Calculated properties

Within r²SCAN+SOC, electrons in 1T-ZrS2 (P-3m1) (remark: The undoped crystal's own electrons and holes change the coefficient by 10 μV/K or more up to 10¹⁸ per cm³ at 900 K, and the second set's often at heavier doping and lower temperature too. Those values hang on the gap, and on giving electrons and holes the same relaxation time. r2SCAN usually makes a gap too narrow. HSE06 gives these bands a gap of 1.66 eV) is found to have a 900 K Seebeck coefficient when doped to 1e+18 carriers per cubic centimeter of -680 uV/K, a 900 K Seebeck coefficient when doped to 1e+19 carriers per cubic centimeter of -563 uV/K, a 900 K Seebeck coefficient when doped to 1e+20 carriers per cubic centimeter of -367 uV/K and a 900 K Seebeck coefficient when doped to 1e+21 carriers per cubic centimeter of -183 uV/K.